DFT results

formula	space group	system	theory	result
Tl8Sm7InSe16	#12	-	r²SCAN+rVV10	average volume per atom 29.4 Å³/atom
Ba3AuN	#221	-	r²SCAN+rVV10	ΔEf -0.53 eV atom⁻¹
NV⁻ center in 3C-SiC with 1.1% ¹³C and 3.7% ²⁹Si	-	-	PBE (216 sites) and PyCCE	nuclear-spin quantum memories per color center 0.568; T2* 0.725 µs; spin-echo coherence time 1.60 ms
Zr2Ru3Sb2	#160	-	r²SCAN	average volume per atom 18.4 Å³/atom
MnCu3Be4	#229	-	r²SCAN	ΔEf -0.07 eV atom⁻¹
Hg2SeS3O14	#7	-	HSE06+D3	calculated Eg 4.02 eV
PbMo6S8	R-3	compare: mixture	GGA-PBEsol	DFT energy gap at the PBEsol level 0.00 eV
ThNH	#131	-	r²SCAN+rVV10	calculated Eg 1.63 eV